DFT results

rhombohedral erbium bromide (ErBr3) (R-3)
functional: optB86b-vdW
volumetric mass density: 5.08 g/cm³
energy above the convex hull of competing phases: -245 meV per atom
lab value: density 4.93 g/cm³ (FeCl3 type)

monoclinic Cl9 Li7 O2 V2 (C2/m)
functional: r2SCAN+U+rVV10
formation energy from the elements: -2.00 eV/atom

tetragonal Fe-Ni-Pd compound FeNi2Pd (I4/mmm)
functional: r²SCAN
magnetic moment per atom: 1.20 Bohr magnetons per atom

orthorhombic Ho-Au compound HoAu3 (Pmmn)
functional: GGA-PBE
formation energy from the elements: -0.73 eV/atom

Na4CuO4 (P-1)
functional: r²SCAN
formation energy from the elements: -1.18 eV/atom

hexagonal bismuth telluroiodide (BiTeI) (P63mc)
functional: HSE06+D3
mean atomic volume: 35.6 Å³ per atom

monoclinic thulium nickel boride TmNi2B2 (C2/c)
functional: GGA-PBE
formation energy from the elements: -0.58 eV/atom

cubic ordered RbIn0.5Ga0.5F3 (Fm-3m)
functional: GW (G0W0@r2SCAN)
calculated bandgap: 6.20 eV